We ran r²SCAN+rVV10 on Ba1 Cs1 F3 (R3c) and found that its ΔE$_f$ is -3.63 eV atom⁻¹.